Within r2SCAN with HSE06 band edges, the Nb5Si3–Si(001) interface, with Cl segregated at the interface (remark: this method failed its lab check) is found to have an electron barrier of 0.48 eV and a hole barrier of 0.64 eV. the ScNi2–In2AsP(001) interface was studied in r2SCAN with HSE06 band edges (remark: this method failed its lab check), where its electron barrier equals -0.27 eV and its hole barrier equals 1.02 eV. Within r2SCAN+rVV10 with HSE06 band edges, P63/mmc Ti2AlC(0001) on P63/mmc Li3As(0001) (remark: this method failed a lab check: a barrier's change between two metals on one substrate) is found to have an electron barrier of -0.33 eV and a hole barrier of 1.41 eV. SrSn2As2(0001)/YSF(0001) was studied in r2SCAN+rVV10 with HSE06 band edges (remark: this method failed a lab check: a barrier's change between two metals on one substrate), where its electron barrier equals 0.27 eV and its hole barrier equals 3.26 eV. WRh3 on Si(110) was studied in r2SCAN with HSE06 band edges (remark: this method failed its lab check), where its electron barrier equals 0.67 eV and its hole barrier equals 0.45 eV. IrGe4(0001)/K2S(111) was studied in r2SCAN+rVV10 with HSE06 band edges (remark: this method failed a lab check: a barrier's change between two metals on one substrate), where its electron barrier equals 1.77 eV and its hole barrier equals 1.59 eV. TiW(110) [bcc (110)]/ZnSe(110) was studied in r2SCAN+rVV10 with HSE06 band edges (remark: this method failed a lab check: a barrier's change between two metals on one substrate), where its electron barrier equals 0.34 eV and its hole barrier equals 2.01 eV. Within r2SCAN with HSE06 band edges, the Sc3In–ZnO(10-10) interface (remark: this method failed its lab check) is found to have an electron barrier of -0.30 eV and a hole barrier of 2.80 eV. C54-TiSi2(010) contact on Si(001) with P_Si at the interface (sheet concentration of 1.35×10¹⁴ atoms/cm²) was studied in r²SCAN (remark: a nearly equal site gives another shift; an idealized interface; this method failed its lab check), where its electron barrier equals 0.27 eV and its hole barrier equals 0.51 eV. ScIn3 on AlGaSb2(110) was studied in r2SCAN with HSE06 band edges (remark: this method failed its lab check), where its electron barrier equals 0.28 eV and its hole barrier equals 0.57 eV. the GeO2(101) (rutile type)/Rh(111) interface was studied in r2SCAN+rVV10 with HSE06 band edges, where its electron barrier equals 1.09 eV. the ErPt2–GaAs(110) interface was studied in r2SCAN with HSE06 band edges (remark: this method failed its lab check; 4f levels left out), where its electron barrier equals 0.60 eV and its hole barrier equals 0.62 eV. Within r2SCAN with HSE06 band edges, the Tl–AlN(0001) interface (remark: this method failed its lab check) is found to have an electron barrier of 1.54 eV and a hole barrier of 4.07 eV. Within r2SCAN with HSE06 band edges, the CoGa3–Ge(001) interface (remark: this method failed its lab check) is found to have an electron barrier of 0.49 eV and a hole barrier of 0.16 eV. the ZrO2-ended cubic perovskite-type BaZrO3(001)/Cr(110) interface was studied in r2SCAN+rVV10 with HSE06 band edges, where its electron barrier equals 0.92 eV. the ZrSi–CdTe(001) interface was studied in r2SCAN with HSE06 band edges (remark: this method failed a lab check: a barrier's change between two contacts on one III–V crystal; this method failed a lab check: a barrier's change between two nitrides or other such compounds on Si or Ge), where its electron barrier equals 0.80 eV and its hole barrier equals 0.44 eV.